Al2AgNi (space group R3m, rhombohedral) by EAM (force field) (remark: doubtful: it relaxed to a cell whose proportions differ from the given one's by over 8%) => bulk modulus K 107 GPa